compound & symmetry & theory & mass per unit volume [g cm⁻³] & energy above the convex hull of competing phases [meV/atom] \\
\hline
LiCrF4 & I41md & r2SCAN+U & 3.58 & -6 \\